DFT results

When VW4Mo (C2/m) is calculated with r2SCAN meta-GGA, the 11 component of the elastic stiffness tensor in Voigt notation is 498 GPa, the 12 component of the elastic stiffness tensor in Voigt notation is 181 GPa, the 13 component of the elastic stiffness tensor in Voigt notation is 198 GPa, the 22 component of the elastic stiffness tensor in Voigt notation is 512 GPa, the 23 component of the elastic stiffness tensor in Voigt notation is 182 GPa and the 33 component of the elastic stiffness tensor in Voigt notation is 497 GPa.